AcPtSi [I41md], (112) surface by r²SCAN → γ_surf 1.00 J/m²
KLa3P2Te2 [R-3m], (0001) surface by r2SCAN+rVV10 → γ_surf 0.54 J/m²
(110) Ir4Ca3Ge4 surface [I-43m, #217], another cut by r2SCAN+rVV10 → γ_surf 1.60 J/m²
(0001) Th2La2LiTe5 surface [R-3m, #166] by r2SCAN+rVV10 → γ_surf 0.32 J/m²
Nb5SiSb2 [I4/mcm], (101) surface by r²SCAN → γ_surf 1.61 J/m²
(100) LiAsO3 surface [C2/c, #15], another cut by r2SCAN+rVV10 → γ_surf 1.10 J/m²
(110) SnK2O3 surface [Pnma, #62] by r²SCAN → γ_surf 0.64 J/m²
(111) RuNiY2 surface [Fm-3m, #225], another cut by r²SCAN → γ_surf 1.54 J/m²
(101) WOSe2 surface [P4/nbm, #125] by r2SCAN+rVV10 (remark: may be polar) → γ_surf 0.72 J/m²
(11-23) CoKO2 surface [R-3m, #166], no spin by r2SCAN+rVV10 → γ_surf 1.14 J/m²
(012) NiCuCa2N2 surface [Pmmm, #47], no spin by r²SCAN → γ_surf 1.46 J/m²
(0001) Hf2NS2 surface [R-3m, #166] by r²SCAN → γ_surf 0.04 J/m²
K4Au7Ge2 [R-3m], (0001) surface by GGA-PBE → γ_surf 0.28 J/m²
(210) BaLi2I4 surface [P4/nbm, #125] by r2SCAN+rVV10 → γ_surf 0.28 J/m²
La2Tl [I4/mmm], (110) surface by GGA-PBE → γ_surf 0.61 J/m²
BaScSnS [Cmcm], (010) surface by r²SCAN → γ_surf 0.32 J/m²
(210) SnLaLi surface [F-43m, #216] by GGA-PBE → γ_surf 0.66 J/m²
(20-21) SnIrZr surface [P-62m, #189] by r²SCAN → γ_surf 1.54 J/m²
(110) AlAg2Sc surface [Fm-3m, #225] by r2SCAN+rVV10 → γ_surf 1.51 J/m²
(001) Pt2KSi2 surface [I4/mmm, #139], another cut by GGA-PBE → γ_surf 0.46 J/m²
Nb2Sn5 [F222], (001) surface, another cut by r2SCAN+rVV10 → γ_surf 0.55 J/m²
(110) PtBaNa surface [F-43m, #216] by GGA-PBE → γ_surf 0.37 J/m²
Ca3Si4 [P21/m], (001) surface by r²SCAN → γ_surf 0.57 J/m²
(001) YOBr surface [P4/nmm, #129] by r2SCAN+D4 → γ_surf 0.11 J/m²
(0001) Pt7K2 surface [R-3m, #166], another cut by r²SCAN → γ_surf 0.92 J/m²
(110) CsCl-type AlOs surface by r²SCAN → γ_surf 2.65 J/m²
(130) C49 HfSi2 surface by GGA-PBE → γ_surf 1.52 J/m²
(001) Ruddlesden-Popper HfSr2O4 surface [I4/mmm, #139] by r²SCAN → γ_surf 0.94 J/m²
(0001) Th4CsAs5 surface [R-3m, #166], another cut by GGA-PBE → γ_surf 0.63 J/m²
(0001) layered hexagonal MoMgN2 surface by r²SCAN (remark: may be polar) → γ_surf 3.79 J/m²
LaRhGe [P21/c], (20-1) surface by r²SCAN → γ_surf 1.01 J/m²
(011) InPd2Ba2 surface [Fdd2, #43] by r²SCAN → γ_surf 0.63 J/m²